crystal, space group, system, theory, remark, relative energy E_rel (reference: Immm ordering) [meV atom⁻¹]
orthorhombic BaSr2O3, "Immm, No. 71", Imm2 ordering, rigid-ion Morse (force field), -, 0.000
monoclinic MgSn2Se3, "C2/m, No. 12", C2/m ordering, CAM-B3LYP, doubtful: it includes the strain energy of another functional's geometry, -3.888